At the r2SCAN+rVV10 level, an N atom (in C2H6N; bonded to 2 C, and to 2 Mo of the surface; one of 2 alike) of reacted Sn(NMe2)4 (split into C4H12N2Sn (on Mo) and 2 × C2H6N (on Mo)) on adsorbate-free Mo (110) facet (coverage 0.89 per nm²) (remark: other products may be lower) shows a d_min(N–C) of 1.46 Å, a distance from N to its farthest bonded C neighbor of 1.47 Å, a smallest r(N–Mo) to a substrate atom of 2.15 Å, a longest N–Mo bond length to the surface of 2.25 Å and a height above the topmost non-hydrogen atom of the adsorbate-free surface of 1.9 Å.
According to r2SCAN+rVV10 on rescaled r2SCAN geometries, divanadium nitride in P-31m has a ΔE_f of -1.1 eV per atom. In experiments on V2N (P-31m), the formation enthalpy is -264.5 kJ/mol, or -0.9138 eV/atom (298 K).